Formula, Symmetry, Case, Functional, Remark, Result, lab value
TaMo2N3, P-3m1, -, DFT (PBE), -, DOS near EF (about ±0.4 eV) 0.418 states/eV per atom, -
orthorhombic B2NP, "Cmm2, no. 35", -, GFN1-xTB (tight binding), without LO-TO splitting, maximum zone-center phonon frequency (no LO-TO splitting) 1183 cm^-1, -
monoclinic cobalt palladium telluride (CoPdTe4), "P2/m, no. 10", -0.8% (001) biaxial strain, r2SCAN meta-GGA, -, DOS near EF (about ±0.2 eV) 0.338 states/eV per atom, -
hexagonal potassium phosphide (K3P), "P63/mmc, no. 194", -, PET-OMat-S (machine-learned potential), -, V/N 36.3 Å3/atom, -
Li2HOCl, Pnma, +1.2% biaxial strain in the (001) plane, DFT (PBEsol), -, calculated direct band gap 5.176 eV, -
orthorhombic ordered Ga0.5Al0.5As, "Ima2, no. 46", -, GFN1-xTB (tight binding), -, V/N 22.8 Å3/atom, -
VTaSe4, P-6m2, no spin, PBE+D3(BJ), -, unit-cell edge length a 3.361 Å; unit-cell edge length c 12.42 Å; D_calc 7.489 g/cm^3; average nearest-neighbor distance 2.537 Å, -
rhombohedral silver lanthanum oxide (AgLaO2), "R-3m, no. 166", lattice fixed to that of KLaO2, DFT-LDA, -, directional harmonic mean hole mass ⟨1/mh*⟩⁻¹ 0.966 m0, -
tetragonal lead bismuth vanadium oxide (Pb2BiVO6), "P4/mmm, no. 123", under 3 GPa pressure, r2SCAN meta-GGA, not the ground state, magnetic moment per atom 0.11 μB/atom, -
gamma-Ni, -, -, r2SCAN meta-GGA, -, magnetic moment per atom 0.70 μB/atom, saturation moment per atom = 0.605 μB (absolute saturation)
cubic Pd, "Fm-3m, no. 225", under 10 GPa pressure, DFT (PBE), -, DOS near EF (about ±0.2 eV) 2.118 states/eV per atom; average electron speed at the Fermi level 2.935 10⁵ m/s; isotropically averaged Drude plasma energy 7.422 eV; (ρλ)_avg over directions 4.150 10⁻¹⁶ Ω m², Pd (Fm-3m) at ambient pressure: plasma energy = 5.5 eV
tetragonal LaOF, -, uniaxial [110] strain of -2.4%, PBE+D3, -, strain energy 5.203 meV per atom; uniaxial tensile stress (negative in compression) -4.311 GPa, -
trigonal Zn3S2Se, "P3m1, no. 156", "+2.4% biaxial strain parallel to (11-20), zero out-of-plane strain", GW (G₀W₀@PBEsol), -, calculated direct band gap 1.962 eV, -
ordered W0.5Mo0.5S2, -, "2D sheet, +1% in-plane biaxial strain", GFN1-xTB (tight binding), -, strain energy 2.296 meV per atom; avg. in-plane σ2D (tension > 0) 1.184 N/m, -
trigonal yttrium iron phosphide (Y2Fe12P7), "P-3, no. 147", -, DFT (PBE), -, unit-cell edge length a 9.026 Å; unit-cell edge length c 3.606 Å, -
monoclinic Cd4P6ICl, "C2, no. 5", -0.8% (010) biaxial strain, DFT (PBE), -, directional harmonic mean hole mass ⟨1/mh*⟩⁻¹ 0.499 m0; strain energy 0.848 meV per atom; mean in-plane normal stress in the tension-positive convention -0.571 GPa, -